Simulation summary

Within r²SCAN+rVV10, monoclinic HfO2 (P21/c) alloyed with Al and Nb at 6.25% and 6.25% of the metal sites, respectively (clamped to the polar phase's (001) plane at 0% biaxial strain, in its own lowest orientation, one quasi-random Hf28Al2Nb2O64 cell) is found to have an ECN of Al of 5.2.